First-principles data

* the reaction HCOOH* → CHOH* + O* on Rh(211) precovered with 1.7 hfac per nm², 1.78 nm² cell, hfac: hexafluoroacetylacetonate: harmonic transition-state theory on optB88-vdW//rev-vdW-DF2 (remark: the same calculation in rev-vdW-DF2 missed its lab check on clean surfaces' barriers; the search may have missed a lower arrangement of the layer; any barrier to entering the layer is left out) log10(reaction probability per collision from the gas) at 300 °C, site blocking by the layer ignored -4.1
* Si substituting for one Pd atom in the first layer of the Pd(111) surface: RPBE on rescaled rev-vdW-DF2 geometries (remark: the same calculation in rev-vdW-DF2 missed its lab check on pure metals) substitution energy of Si for Pd relative to bulk Si and bulk Pd -2.01 eV, seg. energy (ref. like site at depth 4.5 Å, negative favors this site) -0.18 eV
* the first intermediate in the aqueous cleavage of the Si-N bond of Si(NHSiH3)(OH)2-NHSiH3 (a cluster model of silicon nitride) by water, 3 further explicit waters, in pure water, associative path; at this point: adduct: ωB97M-V/SMD//B3LYP-D4 Si-N Wiberg bond order (bond to the leaving group) 0.62, partial charge on the central Si from IAO population analysis 1.78 e, intrinsic atomic orbital (IAO) charge of the departing nitrogen -1.12 e
* amorphous In-Ga-Zn oxide (In:Ga:Zn = 2:1:1), In atom (neighbours O at 2.10, 2.12, 2.12, 2.23, 2.42 and 2.52 Å; nearest metal Zn at 3.27 Å; 3.18 Å from the defect) at interstitial H (charge +1; as a hydroxyl; nearest metals Zn at 2.5 Å, In at 2.7 Å, In at 2.8 Å, In at 3.2 Å and In at 3.2 Å): r2SCAN (remark: not checked against measurements; a learned potential made the glass; without the cell's charged background, about 0.2 eV higher per unit of positive charge; with the core hole its sign may differ) initial-state In 1s core-level binding energy shift relative to the In average in the defect-free film 0.07 eV, initial-state In 1s core-level binding energy shift relative to the same atom in the defect-free structure 0.32 eV
* gas-phase reaction Hf(MeCp)2(CH3)2 + cyclo[OSiH2OSiH2] → Hf(OSiH2OSiH2CH3)(MeCp)2(CH3), second reactant: a molecular model of a siloxane ring of two Si; surface modeled: silica: ωB97X-D3(BJ) length of the silicon–oxygen bond that reacts in the second reactant 1.68 Å, Mayer bond order of the second reactant's reacting silicon–oxygen bond 1.06, Hirshfeld partial charge on Si at the reaction site of the second reactant 0.5 e
* a single Cr adatom on bare θ-TaN(0001), ending in Ta: rev-vdW-DF2 minimum adatom–Ta distance in the ground-state adsorption geometry 2.70 Å, elevation above the unadsorbed surface's outermost atom at the energetically lowest site 2.09 Å, Bader partial charge at the energetically preferred site 0.01 e, adatom spin moment magnitude (Hirshfeld) at the preferred adsorption site 3.69 μ_B
* the reaction HN(CH3)2* → CH3NHCH2* + H* on Cu(111): RPBE//rev-vdW-DF2 transition-state energy relative to the adsorbed reactant 1.27 eV, energy of the activated complex relative to the reactant in the gas phase 1.21 eV
* gas-phase reaction BiMe3 + HF → BiMe2F + CH4: transition-state theory on ωB97M(2)//PBE0-D3(BJ) (remark: not checked against measurements; the barrier from the reactants' complex may be much higher) log10 of the effective first-order rate constant in s⁻¹ for 100 Pa of coreactant at 200 °C -8.3, log10 of the effective first-order rate constant in s⁻¹ for 100 Pa of coreactant at 300 °C -6.2, log10 of the effective first-order rate constant in s⁻¹ for 100 Pa of coreactant at 400 °C -4.8
* SrTiO3 in the perovskite structure with 1 La and 1 Ga substituting for Sr and Ti, respectively, per 8 f.u., stress-free P1 structure, one SQS configuration, axes of the pseudocubic cell with a ≤ b ≤ c: PBEsol on r²SCAN+rVV10 geometries (remark: not checked against measurements; its symmetry isn't settled) average BEC of O along a -3.09 e, average O Born charge Z* parallel to b -3.11 e, mean Born effective charge Z*cc of O -3.12 e
* oxygen vacancy with added nitrogen near the interface between HfO2 and (001) silicon, 0.3 Å into the amorphous HfO2 from interface 1, the upper (001) face of Si against HfO2: HSE06 (remark: one site in one model; includes a wider rearrangement of the stack; this method missed its lab check) (+1/-1) charge transition level above the Si VBM 0.64 eV
* metallic silver (#225), Fe_Ag at the (111) CTB: r2SCAN (remark: an electronic state is unsure) local magnetic moment on Fe in the site adjacent to the fault plane 3.16 μ_B, magnetic moment of Fe far from the fault 3.15 μ_B
* polar orthorhombic (Pca21) ZrO2 with Zn on 3.12% of the cation sites and compensating vacancies on 1.56% of the O sites, (001) layer strained biaxially by 0%, random alloy modelled by a single Zr31ZnO63 SQS, no domain walls, long axis as 1 and polarization direction as 3, fluorite taken as the nonpolar reference: PBEsol (remark: not checked against measurements) e33 piezoelectric coefficient -1.42 C m⁻², e31 piezoelectric coefficient -1.51 C m⁻², e32 piezoelectric coefficient -1.81 C m⁻², e15 piezoelectric coefficient -0.22 C m⁻², e24 piezoelectric coefficient 0.73 C m⁻²
* aqueous cleavage of the Hf-O bond of Hf(OH)3-OSi(OH)3 (a cluster model of a silicate of Hf) by acid hydrolysis with H3O⁺, hydrolytic pathway, 1 M etchant, 3 added explicit waters: B3LYP-D4/C-PCM (remark: this method missed its lab check; the metal has fewer neighbors than in many solids, so may react far more easily than its film; the metal may hold too few waters; ωB97M-V's barriers on metals are below measured ones; forms with a further bridge, which can be much lower, were left out) Gibbs free energy at 25 °C of the upper point relative to the lower point (points taken from the ωB97M-V barrier) 56.0 kJ/mol
* (CH3)3CNH2 adsorbed on Si-terminated tetragonal WSi2(112): rev-vdW-DF2 d(N_ads–Si_surf), shortest 2.00 Å, C–C bond length in the adsorbate 1.53 Å, length of the C–N bond in the adsorbed state 1.52 Å
* the gas-phase reaction W(NtBu)2(OiPr)2 → W(NtBu)2H(OiPr) + Me2CO: ωB97M(2)//PBE0-D3(BJ) (remark: not checked against measurements) ΔH_298K for the reaction 144.9 kJ/mol
* InGaZnO4 with an amorphous structure, O atom (bonded to 1 In, 2 Ga and 1 Zn; 2.65 Å from the defect) at an O vacancy (charge 0; the missing O was bonded to 3 In and 1 Zn; nearest metals Zn at 1.6 Å, In at 2.0 Å, In at 2.3 Å, In at 2.5 Å and Zn at 3.0 Å): r2SCAN (remark: such values missed their lab check; a learned potential made the glass; the sign means little, as η is near 1) ¹⁷O C_Q -1.09 MHz, η (EFG) 0.90
* gas-phase reaction Hf(CH3O)(MeCp)2(CH3) + Si(NH2)4 → Hf(NHSi(NH2)3)(CH3O)(MeCp)2 + CH4, second reactant: a molecular model of an amino group; surface modeled: silicon nitride: ωB97X-D3(BJ) new Hf–N bond length in the first product 2.09 Å, Mayer bond order of the first product's new hafnium–nitrogen bond 1.02, Hf Hirshfeld charge (first product) 0.60 e, r_H–C (new bond in product 2) 1.10 Å, H-C Mayer BO (bond formed, product 2) 1.00
* self-trapped holes (peroxide, charge state +2) in amorphous In-Ga-O (In:Ga = 1:5), on atoms within a few Å of an O site at the top of the valence band, originally bonded to Ga at 1.77 Å, Ga at 1.81 Å: HISS (remark: a learned potential made the glass; not checked against measurements, and a related check on crystals missed; a single hole may be bound too weakly; one site in one model) effective U parameter (correlation energy) -0.60 eV
* amorphous ternary oxide containing indium and zinc in a mole ratio of 1 to 3, Zn atom (bonded to 4 O; 3.43 Å from the defect) at an O vacancy holding two H (charge 0; as two H on metals; the missing O was bonded to 3 In and 1 Zn; nearest metals In at 2.1 Å, Zn at 2.1 Å, In at 2.2 Å, In at 2.6 Å and Zn at 2.9 Å): LAK on r²SCAN geometries (remark: such values missed their lab check; a learned potential made the glass) C_Q(⁶⁷Zn) 7.9 MHz
* the gas-phase reaction GeH3Br → GeH2Br + H: r²SCAN-D4//PBE0-D3(BJ) enthalpy of bond dissociation at 298 K 331.2 kJ/mol
* initially clean asymmetric-dimer Si(100)-p(2×2) with HCl added to a coverage of 3.4 × 10¹⁴ cm⁻², recoil ejection of SiCl from the surface, 1.18 nm² cell, 0 K, initial velocity along the outward normal given to the whole SiCl unit, which is anchored by 3 Si-Si bonds and whose Si sits 1.95 Å below the top atom: RPBE on r²SCAN geometries (remark: the same calculation in r2SCAN missed its lab check on differences between elements' cohesive energies) frozen-geometry removal energy E_rem of neutral SiCl 5.49 eV
* a-InGaZnO (In:Ga:Zn = 3:1:2), O atom (bonded to 2 In and 2 Zn; 3.07 Å from the defect) at an O vacancy (charge 0; the missing O was bonded to 2 In, 1 Ga and 1 Zn; nearest metals Ga at 1.5 Å, In at 1.9 Å, Zn at 2.0 Å, In at 2.6 Å and Ga at 3.0 Å): r2SCAN (remark: such values missed their lab check; a learned potential made the glass) ¹⁷O C_Q 2.02 MHz, η (EFG) 0.86
* BaPtSi (#198), r2SCAN-optimized geometry: r²SCAN + Boltzmann transport with a constant mean free path (remark: not checked against measurements) transverse ordinary magnetoresistance Δρ/ρ0 (three-axis mean, B × mean free path = 100 T·nm) 0.87 %, transverse ordinary magnetoresistance Δρ/ρ0 (three-axis mean, B × mean free path = 1000 T·nm) 46 %, longitudinal orbital MR (three-axis average, field × mean free path = 100 T nm) 0.42 %, longitudinal orbital MR (three-axis average, field × mean free path = 1000 T nm) 15 %
* gaseous Sc(SiH3)Cl2, name: dichloro(silyl)scandium: ωB97M-V//ωB97X-D3(BJ) Sc 3d component of the MO hosting the attached electron after geometry relaxation of the anion 62 %, Sc 4s component of the MO hosting the attached electron after geometry relaxation of the anion 20 %, share of the attached electron's orbital in the relaxed anion not accounted for by the isolated atoms' occupied shells 18 %, rms radius of the added electron's orbital at the anion equilibrium geometry 1.5 Å
* a-InGaZnO (In:Ga:Zn = 3:1:1), Zn atom (bonded to 4 O; to 5 O without the defect; 2.22 Å from the defect) at an O vacancy holding one H (charge +1; as H on metal; the missing O was bonded to 1 In and 3 Zn; nearest metals In at 2.0 Å, Zn at 2.1 Å, Zn at 2.2 Å, Zn at 2.7 Å and Zn at 3.2 Å): LAK on r²SCAN geometries (remark: such values missed their lab check; a learned potential made the glass) C_Q(⁶⁷Zn) 27.9 MHz
* a-SiO2 (4.1 OH/nm²), reaction O-H* + Ru(tmm)(CO)3 → O-Ru(CO)3(tmm·H)* (Ru(tmm)(CO)3 = tricarbonyl(trimethylenemethane)ruthenium) at a full inhibitor layer of (3-aminopropyl)triethoxysilane (bound by APTES + H* → SiC7H18NO2* + C2H6O; 1.4 per nm²), less one molecule per cell,, surface cell area 1.45 nm², p = 10 Pa: transition-state theory on optB88-vdW//r²SCAN+rVV10 (remark: not checked against measurements; from a constrained structure, not a true saddle; one patch of a glass that a learned potential made; the slab has a lower form; with estimated vibrations) Ea(from adsorbed state, 250 °C) in the Arrhenius rate law 1.27 eV, lg(k/s⁻¹) for the reaction starting from the adsorbed state, 250 °C -0.3, log10 of the rate constant of the reverse reaction in s⁻¹ at 250 °C -0.1, log10 of forward reaction events per site per second at 250 °C, disregarding the reverse reaction -5.3
* porous OSG (SiCOH) network of composition Si27C18O45H54 with three Si atoms for every two methyl groups, reaction Si-O + NH3 → Si-NH2 + H-O of one molecule with one Si-O bond, one bond chosen as representative, 1.62 Å long, coordination 3 O + 1 C at the attacked Si and 2 Si at the leaving O, angle at that O 141°: r²SCAN+rVV10 (remark: this method missed its lab check on reaction energies; the glass is a bond-switching model) G(products) − G(reactants) at 25 °C with each gas at 1 bar 1.11 eV, G(products) − G(reactants) at 400 °C with each gas at 1 bar 1.69 eV, G(products) − G(reactants) at 900 °C with each gas at 1 bar 2.42 eV
* MoO(OH)Cl2(ads) on Mo(321): rev-vdW-DF2 (remark: this method missed its lab check) E_form using solid Mo and HCl, H2O and H2 gases as references -6.59 eV
* monoclinic hafnium(IV) oxide (#14), H-H pair (H_i–H_i), overall spin moment 1 μB when the defect charge is -1, 0 μB when it is -2, metastable arrangement when it is -1: HSE06 (remark: one charge is never the lowest (negative U); it has rearranged away from the named sites; the pair isn't bound at some charges; such values missed their lab check) relaxation energy in charge state -1, from the equilibrium geometry of charge state -2 1.53 eV, S (q = -1, from the q = -2 geometry) 46, accepting-mode phonon energy ħΩ for charge state -1, along the -1/-2 configuration coordinate 30 meV, relaxation energy in charge state -2, from the equilibrium geometry of charge state -1 2.01 eV, S (q = -2, from the q = -1 geometry) 49, accepting-mode phonon energy ħΩ for charge state -2, along the -1/-2 configuration coordinate 38 meV
* polar orthorhombic (Pca21) HfO2 with Ba on 3.12% of the cation sites and compensating vacancies on 1.56% of the O sites, (111) layer strained biaxially by 0%, random alloy modelled by a single Hf31BaO63 SQS, no domain walls, long axis as 1 and polarization direction as 3, fluorite taken as the nonpolar reference: PBEsol (remark: not checked against measurements) e33 piezoelectric coefficient -1.37 C m⁻², e31 piezoelectric coefficient -1.55 C m⁻², e32 piezoelectric coefficient -1.56 C m⁻², e15 piezoelectric coefficient -0.25 C m⁻², e24 piezoelectric coefficient 0.59 C m⁻²
* the reaction CH3CH2CH* → CH3CH2C* + H* on Al-terminated Al3Ti(110): optB88-vdW//rev-vdW-DF2 (remark: the same calculation in rev-vdW-DF2 missed its lab check) transition-state energy relative to the adsorbed reactant 0.53 eV
* asymmetric 54.0° grain boundary (-2 -11 8)/(-4 -1 2) (Σ63) in CsCl-type RuAl: r2SCAN (remark: a lower structure may exist) excess volume per unit area 0.32 Å, shortest Al–Al interatomic distance 2.49 Å, minimum Al-Ru distance 2.35 Å, shortest Ru–Ru interatomic distance 2.52 Å